A sheet of silver nitrite (AgNO2) (space group Imm2) (2 layers thick) was studied in rev-vdW-DF2, where its calculated band gap E_g equals 1.01 eV.

Within PBEsol+D3, As4P3Br3 (space group Cm) is found to have a CBM effective mass of 0.27 m₀.

A neutral native Si interstitial in RuCoNi2Si8 (space group P4/mmm) (cell size N_atoms = 24) was studied in r2SCAN meta-GGA, where its density of electronic states g(E) within roughly 0.4 eV on either side of the Fermi level equals 0.195 states/eV per atom.

Experiment gives ZnO (P63mc) a work function of 4.3 eV (approximate, electron transport layer). Within GGA-PBE, a rocksalt zinc oxide(110) slab (space group Fm-3m) (film 9.2 angstroms in thickness) is found to have a work function Φ of 5.22 eV.

a Cd4HgS5(11-20) slab (space group R3m) (film 4.1 angstroms in thickness) was studied in GGA-PBEsol, where its calculated band gap E_g equals 1.86 eV.

As substituting for Si (next to 4 Si) in Si3C (space group P-4m2) (under +1.2% of biaxial strain in the (001) plane, 1 in 24) was studied in GFN1-xTB (tight binding), where its density of electronic states g(E) within roughly 0.4 eV on either side of the Fermi level equals 0.129 states/eV per atom.

InGaSe2 (space group R3m) was studied in r2SCAN+D4, where its calculated minimum vertical band gap equals 0.770 eV.

Within DFT-LDA, Cl replacing S (site 3 of 4) in HfZrTi2S8 (space group P2/m) (6.25% Cl doping) is found to have a calculated energy separation between the highest filled and lowest empty states of 0.000 eV.